[EAM (force field)] TaPd [P4/nmm, no. 129], biaxially strained by +3% in the (001) plane: lowest optical phonon at the zone centre (negative if imaginary) = 113.2 cm⁻¹
[PBEsol] Ag3NbSeTe3 [R3m, no. 160]: lowest optical phonon at the zone centre (negative if imaginary) = 31.21 cm⁻¹
[PBEsol] PdNiP [P-62m, no. 189]: lowest optical phonon at the zone centre (negative if imaginary) = 93.60 cm⁻¹
[SevenNet-l3i5 (machine-learned potential)] CoPd2Ni [P4/mmm, no. 123]: lowest optical phonon at the zone centre (negative if imaginary) = 102.5 cm⁻¹
[PBEsol] B-type scandium oxide [C2/m, no. 12], uniaxial strain ∥ [001]: +1.5%: lowest optical phonon at the zone centre (negative if imaginary) = 112.2 cm⁻¹, mean electronic relative permittivity = 5.067, long-wavelength refractive index (mean over directions) = 2.251; vs experiment: unstrained Sc2O3 (Ia-3): electronic permittivity = 4 (square of refractive index), refractive index = 1.994 (at 589 nm)
[PBEsol] Nb2W2C3 [Imm2, no. 44]: lowest optical phonon at the zone centre (negative if imaginary) = 74.97 cm⁻¹
[r2SCAN] Na2ScInCl6 [R3, no. 146], same cell size and shape as Na2ScInBr6: lowest optical phonon at the zone centre (negative if imaginary) = 28.25 cm⁻¹, mean electronic relative permittivity = 2.821, long-wavelength refractive index (mean over directions) = 1.679, birefringence (extraordinary less ordinary index) = -0.030
[r2SCAN] Pb3CdTe4 [Pmmm], -1% biaxial strain in the (001) plane: lowest optical phonon at the zone centre (negative if imaginary) = -32.51 cm⁻¹
[PBEsol] In3Al2As5 [R3m]: lowest optical phonon at the zone centre (negative if imaginary) = 32.93 cm⁻¹
[LDA] GaAlB2P4 [Amm2, no. 38]: lowest optical phonon at the zone centre (negative if imaginary) = 100.7 cm⁻¹
[r2SCAN] Ag2CdSnBr6 [R3], on the lattice of Na2CdSnBr6: lowest optical phonon at the zone centre (negative if imaginary) = 32.51 cm⁻¹, mean electronic relative permittivity = 4.783, long-wavelength refractive index (mean over directions) = 2.187
[HISS] L12 Pt3In [Pm-3m, no. 221], biaxially strained by -0.8% in the (111) plane: lowest optical phonon at the zone centre (negative if imaginary) = 111.2 cm⁻¹
[PET-OMAD-S+D3(BJ) (machine-learned potential)] InAsS3 [C2/m]: lowest optical phonon at the zone centre (negative if imaginary) = -28.63 cm⁻¹
[MACE-MPA-0 (machine-learned potential)] InAl2AsSb2 [P3m1, no. 156], same cell size and shape as InGa2AsSb2: lowest optical phonon at the zone centre (negative if imaginary) = 40.64 cm⁻¹
[HSE06] Rb2AlF6 [P-3m1, no. 164] (remark: doubtful: the run may have ended in a false, metastable or unconverged electronic or spin state): lowest optical phonon at the zone centre (negative if imaginary) = -242.4 cm⁻¹
[PET-OMat-S (machine-learned potential)] Sn3HgS4 [Cmmm]: lowest optical phonon at the zone centre (negative if imaginary) = -52.46 cm⁻¹